Simulation summary

| Compound | Symmetry | Method | Result |
|---|---|---|---|
| MgSnF4 | C2 | r²SCAN+rVV10 | exfoliation energy per unit area 31.0 meV/Å²; E_exf per atom 69 meV per atom; rigid-layer exfoliation energy 44.9 meV/Å²; monolayer ionization energy 6.80 eV |
| Nb3SeBr4Cl3 | P3m1 | r²SCAN+rVV10 | exfoliation energy per unit area 15.6 meV/Å²; E_exf per atom 61 meV per atom; vacuum level difference between the two sides of the monolayer 0.48 eV; vertical distance between the top and bottom atoms of a layer 3.47 Å; monolayer strain on release from the crystal 0.0 % |